First-principles data

We ran PBE-D3(BJ) on cancrinite-type SiO₂ at 4 bar and 350 K and found that its ΔE vs. quartz is 10.4 kJ/mol per T.